Simulation summary

Task: estimate the SevenNet-l3i5 (machine-learned potential) result for CoSb2-type iridium pernitride (under uniaxial strain of -1.2% in the [010] direction).
Answer: energy relative to the unstrained cell 2.174 meV/atom and uniaxial stress, positive in tension -6.233 GPa

Task: estimate the DFT-PBEsol result for Sr2BiNbO6 in R-3, no. 148 (remark: without LO-TO splitting).
Answer: top optical phonon 731 cm-1

Q: What does HSEsol give for Ti6Nb3Ni2Pd in Cmmm, no. 65?
A: The calculated band gap is 0.0 eV.

Task: estimate the M05-2X result for Na2Li2CaP2 in R-3m, no. 166.
Answer: calculated smallest direct gap 3.937 eV

Q: What does HSEsol give for L21 MnCo2Sb?
A: The calculated band gap is 0.0 eV.

Q: What does DFT-HSE06 give for LaAlF6 in Fm-3m?
A: The energy of formation is -4.0 eV/atom.

Task: estimate the DFT-r2SCAN result for Ga4AlP2As3 in R3m.
Answer: lattice constant a 3.948 Å, lattice constant c 48.37 Å, density 4.521 g/cm³ and mean distance to the nearest neighbour 2.399 Å

Task: estimate the AM05 result for AgNiSb2 in P-3m1, no. 164.
Answer: density of states within about 0.2 eV of the Fermi level 0.353 states/eV per atom and mean Fermi velocity 7.589 10⁵ m/s